Calculated properties

We ran optB88-vdW//rev-vdW-DF2 on the surface reaction CH3C(C)CHC(CH)CH3* + O* ⟶ CH3C(CH)CHC(C)CH2* + OH* on the Ru(10-15) slab (remark: not checked against measurements) and found that its reaction energy with each species adsorbed separately is -0.10 eV.
We ran r2SCAN+rVV10//rev-vdW-DF2 on the reaction Ir(acac)2* + O* → Ir(acac)* + CH3C(O)2CHC(CH3)O* on Ir(211) (acac: acetylacetonate) (remark: this method puts whole depositions too far uphill) and found that its reaction energy with each species adsorbed separately is 0.80 eV.
When the elementary step CH3C(CH2)NC(CH3)NC(CH3)CH3* → CH3C(CH2)NC(CH3)NC(CH2)CH3* + H* on the Ni-terminated (100) surface of δ-Ni2Si (axes b < a < c) is calculated with optB88-vdW//rev-vdW-DF2 (remark: not checked against measurements), the reaction energy with each species adsorbed separately is -0.19 eV.
We ran RPBE//rev-vdW-DF2 on the splitting of C2H5* into CH3* and CH2* on the NbSi2(10-12) surface with silicon as the outermost layer (remark: not checked against measurements) and found that its reaction energy with each species adsorbed separately is 0.01 eV.